Calculated properties

AcZr$_{5}$Ga$_{3}$ in Pbcm by r²SCAN → enthalpy of formation -0.46 eV per atom
La$_{2}$MoN$_{3}$ in C2/m by r²SCAN → enthalpy of formation -1.27 eV per atom
AlMo$_{4}$N$_{5}$ in I4/mmm by r²SCAN → enthalpy of formation -0.49 eV per atom
ilmenite-type NiMnO$_{3}$ by r²SCAN → enthalpy of formation -1.75 eV per atom
Lu$_{2}$MgHfO$_{6}$ in P2$_{1}$/c by r2SCANh → enthalpy of formation -3.65 eV per atom
BiAuO(SO$_{4}$) in Pbca by r2SCAN+rVV10 → enthalpy of formation -1.16 eV per atom
Y4InN5 in R3m by r²SCAN → enthalpy of formation -1.46 eV per atom
Ba$_{2}$SrPb$_{2}$Sn$_{4}$ in Cmmm by r2SCAN+rVV10 → enthalpy of formation -0.50 eV per atom